Calculated properties

Q: What does ωB97M-V//ωB97X-D3(BJ) give for F atom loss from gas-phase IrOF₃⁻ to give IrOF₂⁻ (remark: not checked against measurements; a ground state's spin is unsure)?
A: The dissociation energy at 0 K is 4.06 eV.

Q: What does ωB97M-V//ωB97X-D3(BJ) give for the gas-phase dissociation GeHBr⁺ → GeH + Br⁺ (remark: not checked against measurements)?
A: The dissociation energy at 0 K is 5.89 eV.

Task: estimate the ωB97M-V//ωB97X-D3(BJ) result for the gas-phase dissociation CoH(chd)⁺ (rearranged) → Co(chd)⁺ + H (chd: 1,3-cyclohexadiene) (remark: not checked against measurements; spin-contaminated).
Answer: dissociation energy at 0 K 2.08 eV

Task: estimate the ωB97M-V//ωB97X-D3(BJ) result for the gas-phase dissociation Mo(NCMe)2⁻ → Mo(NCMe)⁻ + MeCN (NCMe: acetonitrile) (remark: not checked against measurements; spin-contaminated; a ground state's spin is unsure).
Answer: dissociation energy at 0 K 0.30 eV

Task: estimate the ωB97M-V//ωB97X-D3(BJ) result for the gas-phase reaction NiClBr⁻ → NiCl + Br⁻ (remark: not checked against measurements; an electronic state is unsure).
Answer: dissociation energy at 0 K 2.93 eV

Task: estimate the ωB97M-V//ωB97X-D3(BJ) result for the gas-phase dissociation SbFCl⁻ → SbF⁻ + Cl (remark: not checked against measurements; a ground state's spin is unsure).
Answer: dissociation energy at 0 K 3.69 eV

Q: What does ωB97M-V//ωB97X-D3(BJ) give for rearranged BHI₂⁺ → BI₂⁺ + H (gas phase) (remark: not checked against measurements)?
A: The dissociation energy at 0 K is 1.68 eV.

Q: What does ωB97M-V//ωB97X-D3(BJ) give for the gas-phase dissociation GeCl3(dmae)⁻ (rearranged) → GeCl3⁻ + dmae (dmae: 2-dimethylaminoethoxo) (remark: not checked against measurements)?
A: The dissociation energy at 0 K is 1.43 eV.